When Be on B's site next to C on N's site in h-BN in P63/mmc (at the measured lattice, charge +1, spin 1/2, about Cs symmetry, nucleus: B with 3 N at 1.44 to 1.46 Å, 1.46 Å from the atom with the most spin, mean of 2 alike, the higher in isotropic coupling's size of 2 such) is calculated with PBEsol on HSE06 geometries, the isotropic ¹¹B hyperfine coupling a is -8.15 MHz, the axial ¹¹B hyperfine coupling b (A∥ = a + 2b) is 2.46 MHz, the quadrupole coupling eQVzz/h of ¹¹B is 3.53 MHz and the net spin on the atom (in its Voronoi cell) is 0.005 electrons. When the reaction Sc* + 3 F* + 2 H2O(g) → Sc vacancy + ScF(OH)2(g) + 2 HF(g) at a top Sc atom (originally bonded to 5 F) on ScF3(100) at its fivefold site (1.62 nm² cell) is calculated with RPBE//r2SCAN+rVV10 (remark: r2SCAN+rVV10 missed its lab check on which materials etch; includes a rearrangement of the surface; the vacancy's form may be peculiar to r2SCAN+rVV10), the overall reaction energy per atom removed is 5.92 eV. When the aqueous species In(C6H4O2)3³⁻ (distorted octahedral, singlet, ligand bound by 6 phenolic O; ligand, in any protonation state: catecholate) is calculated with B3LYP-D4/C-PCM with no outer waters, the highest harmonic wavenumber is 3181 cm-1. When the band of the Hf-O stretch of OH bonded to Hf (one mode per cell) at the reacting site after the step O-H* + RuCp2 → O-Ru(C5H5)* + CpH on HfO2(-111) (monoclinic, hydroxylated, terminal OH 2.3/nm², bridging OH 2.3/nm²) (1.3 nm² surface cell) is calculated with DFT-PBEsol (remark: such values missed their lab check in r2SCAN+rVV10; the product may have lower forms; less sure, as it couples to atoms that were held), the harmonic wavenumber is 530 cm-1. When the reaction O-H* + SiCl4 → O-SiCl3* + HCl (first ligand exchange) on hydroxylated w-ZnO(0001) with 5.6 bridging OH nm⁻² (cell area 1.08 nm²) is calculated with r2SCAN+rVV10 (remark: this method missed its lab check on barriers; the polar slab has an unscreened field; the products lie above the transition state; the saddle covers only part of the step), the activation barrier (from the adsorbed state) is 0.46 eV and the transition-state energy (relative to the separated reactants) is -1.39 eV. We ran r2SCAN + T-matrix on Ti on C's site in 4H-SiC in P63mc (4H polytype, hexagonal (h) C site, charge +2, Ti relaxed off the site, like an interstitial beside a vacancy) (remark: not checked against measurements; the defect's scattering is probably a little low; a charged defect's resonance can depend on the cell's size) and found that its lowest resonant phonon-scattering frequency (sharp or broad, from the scattering phase shifts) is 5.0 THz. We ran DFT-PBEsol on the band of the bend of OH bonded to Ga (the higher in wavenumber of 2 such; one mode per cell) at the reacting site after the step O-ZrCl3* + H2O → O-ZrCl2(OH)* + HCl (earlier: ZrCl4 binds at O-H and loses Cl as HCl) on InGaZnO4 (amorphous, surface OH: 6.9 nm⁻²) (1.2 nm² surface cell) (remark: such values missed their lab check in r2SCAN+rVV10; one small patch, and a learned potential made the glass; other bonds also changed, which the equation doesn't show; the product may have lower forms) and found that its harmonic wavenumber is 1025 cm-1. When an ordered alloy with tellurium at a site fraction x = 1/16 on the ruthenium sublattice of Ru (elemental ruthenium) in P6_3/mmc (P-6m2 Ru15Te cell, zero net charge, [0001] tensile loading, transverse and shear stresses relaxed) is calculated with DFT (r2SCAN) (remark: not checked against measurements; run without spin, though a magnetic state lies lower at the highest stress; earlier instabilities weren't tested; the pure host has one before its peak), the ideal tensile strength (first peak of the true stress) is 33.4 GPa, the engineering tensile strain at the peak stress is 11.2 % and the change in the ideal tensile strength from the pure host's is -26.5 %.